Simulation summary

* Co3PtSe8 (C2/m, No. 12): r²SCAN+rVV10 reflectivity for light of wavelength 450 nm 52 %, reflectivity for light of wavelength 550 nm 48 %, reflectivity for light of wavelength 633 nm 45 %, reflectivity for light of wavelength 650 nm 45 %
* NbNi9Sb2 (P4/mmm, No. 123): DFT (r2SCAN) ħω_p 2.25 eV, root-mean-square Fermi velocity 2.42 ×10⁵ m/s, ρ_0λ product 27.1 ×10⁻¹⁶ Ω m², minimum plasma frequency 1.24 eV, plasma frequency along the direction where it is highest 2.61 eV, ρλ along the most favorable axis 20.4 ×10⁻¹⁶ Ω m²
* TaCoRhGa (F-43m): DFT (r2SCAN) calculated VBM–CBM gap 0.00 eV
* europous iodide (Pnma, No. 62): r²SCAN+rVV10 ⟨q_Bader⟩(Eu) 1.48 e, ⟨q_Bader⟩(I) -0.74 e
* Rh3Zn5 (I4/mmm, No. 139): DFT (r2SCAN) real part ε_1 of the complex permittivity for 633 nm light -6.0, absorptive part ε_2 of the complex permittivity for 633 nm light 18
* Ti2AuGa2 (P4/mbm): DFT (r2SCAN) real part ε_1 of the complex permittivity for 633 nm light 7.2, absorptive part ε_2 of the complex permittivity for 633 nm light 23
* Ca3ZnAl3Ge2 (P-62m, No. 189): DFT (r2SCAN) electron occupation of the 3d subshell per zinc atom 9.9, E_F-referenced center of mass of the occupied Zn 3d partial DOS -7.81 eV, electron occupation of the 3p subshell per aluminum atom 2.6, E_F-referenced center of mass of the occupied Al 3p partial DOS -3.29 eV, electron occupation of the 4s subshell per germanium atom 1.5, E_F-referenced center of mass of the occupied Ge 4s partial DOS -8.62 eV
* BiAlO3 (R3m, No. 160): DFT (r2SCAN) electron occupation of the 6s subshell per bismuth atom 1.7, DOS-weighted average of E − E_VBM over occupied Bi 6s states -8.15 eV, electron occupation of the 6p subshell per bismuth atom 1.3, DOS-weighted average of E − E_VBM over occupied Bi 6p states -3.47 eV, electron occupation of the 3p subshell per aluminum atom 0.7, DOS-weighted average of E − E_VBM over occupied Al 3p states -4.49 eV
* LaGaGe (P3m1, No. 156): DFT (r2SCAN) reflectance trough wavelength 540 nm, reflectance at the local minimum of the reflection spectrum 47 %
* ScRh6Ir (P4/mmm, No. 123): DFT (r2SCAN) d_NN(Rh–Rh) 2.64 Å, Rh–Ir nearest-neighbor distance 2.69 Å, Sc–Rh nearest-neighbor distance 2.72 Å
* Ba4YPt3O12 (C2/m): DFT (r2SCAN) ⟨q_Bader⟩(Ba) 1.62 e, ⟨q_Bader⟩(Y) 2.19 e, ⟨q_Bader⟩(Pt) 1.58 e, ⟨q_Bader⟩(O) -1.12 e
* Ba2Pt5Au12 (R-3m, No. 166): DFT (r2SCAN) average interband dielectric loss factor ε″ over the 800–2500 nm band 29
* ZrV2Al4 (I4/mmm, No. 139): DFT (r2SCAN) atomic volume 16.0 Å3/atom
* BaRu2C2 (Fddd): DFT (r2SCAN) reflectivity for light of wavelength 450 nm 49 %, reflectivity for light of wavelength 550 nm 48 %, reflectivity for light of wavelength 633 nm 45 %, reflectivity for light of wavelength 650 nm 45 %
* LiAcCd2O4 (Cmcm, No. 63): r²SCAN shifted to the HSE06 gap photon energy at which the direct absorption coefficient reaches 1 μm⁻¹ 3.29 eV, calculated absorption threshold measured from the band-gap energy 0.55 eV, photon energy at which the direct absorption coefficient reaches 10 μm⁻¹ 3.99 eV, direct-transition absorption coefficient α(589 nm) 0.00 per μm, ideal solar cell efficiency for a 0.5 μm thick absorber with direct absorption only 2.0 %
* CaIn6Ga (P4/mmm, No. 123): DFT (r2SCAN) formation energy per atom -0.16 eV per atom